First-principles data

compound  space group  system  functional  result  experimental value
Ga2HgSe2  R-3m  -  r2SCAN+D4  D_calc 6.18 g/cm^3  -
trigonal diyttrium dioxide sulfide  -  -  r²SCAN  D_calc 4.89 g/cm^3; formation energy with respect to competing phases -105 meV/atom; E_coh 6.89 eV/atom  density 4.86 g/cm³ (trigonal, 293 K)
CuTi5  Cmmm  -  r²SCAN  D_calc 5.13 g/cm^3; formation energy with respect to competing phases 82 meV/atom; E_coh 4.53 eV/atom; total density of states (TDOS) at E_F 0.76 per eV per atom  -
GeK2Pd2  I4/mmm  -  r2SCAN+rVV10  D_calc 4.72 g/cm^3; formation energy with respect to competing phases 171 meV/atom; E_coh 3.11 eV/atom; total density of states (TDOS) at E_F 0.58 per eV per atom  -
CrAl7  Fm-3m  no spin  r²SCAN  D_calc 3.33 g/cm^3; E_coh 3.50 eV/atom; total density of states (TDOS) at E_F 0.965 per eV per atom  CrAl7 (orthorhombic): density 3.027 g/cm³ (X-ray)
GeLi2MgTe4  I-4  -  r²SCAN  D_calc 4.09 g/cm^3; formation energy with respect to competing phases 8 meV/atom; E_coh 2.96 eV/atom  -
CdKSb  P4/nmm  -  r2SCAN+rVV10  D_calc 4.82 g/cm^3; formation energy with respect to competing phases 6 meV/atom; E_coh 2.19 eV/atom  -
Cu2NiO6Te  Ibca  -  r2SCAN+U  D_calc 6.25 g/cm^3; formation energy with respect to competing phases 18 meV/atom  -
GaNi2Y2  Immm  -  r²SCAN  D_calc 6.60 g/cm^3; formation energy with respect to competing phases -11 meV/atom; E_coh 4.63 eV/atom; total density of states (TDOS) at E_F 0.57 per eV per atom  -
Mn6Co5Ge  Imm2  -  r²SCAN  D_calc 8.02 g/cm^3; formation energy with respect to competing phases 39 meV/atom; E_coh 4.10 eV/atom; total density of states (TDOS) at E_F 0.38 per eV per atom  -
Li4F3  R-3m  -  r²SCAN  D_calc 2.10 g/cm^3; formation energy with respect to competing phases 54 meV/atom; E_coh 3.94 eV/atom; total density of states (TDOS) at E_F 0.05 per eV per atom  -
Zn2Mn3O8  P4332  -  r²SCAN  D_calc 5.16 g/cm^3; formation energy with respect to competing phases 14 meV/atom; E_coh 4.64 eV/atom  Zn2Mn3O8 (ordered spinel): density 5.06 g/cm³ (X-ray density)
Ac2Bi9Sr  P4/mmm  -  r2SCAN+rVV10  D_calc 10.42 g/cm^3; formation energy with respect to competing phases 17 meV/atom; E_coh 3.31 eV/atom; total density of states (TDOS) at E_F 0.49 per eV per atom  -
Ba3OSb2  Cmcm  -  r2SCAN+rVV10  D_calc 5.49 g/cm^3; formation energy with respect to competing phases 91 meV/atom; E_coh 4.21 eV/atom; total density of states (TDOS) at E_F 0.20 per eV per atom  -
Ca2O4V  P21/c  -  r2SCAN+U  D_calc 3.50 g/cm^3; formation energy with respect to competing phases 48 meV/atom  -
CHf4NSn2  P-3m1  -  PBEsol  D_calc 12.21 g/cm^3; formation energy with respect to competing phases 14 meV/atom; total density of states (TDOS) at E_F 0.35 per eV per atom  -